Computed values

At the r2SCAN+rVV10 level, NH on unpassivated, bare Cu(111) (coverage 1.14 per nm², intact) shows a closest bonding distance of adsorbate N to surface Cu of 1.88 Å and a maximum change in N–H bond length upon adsorption of -0.025 Å.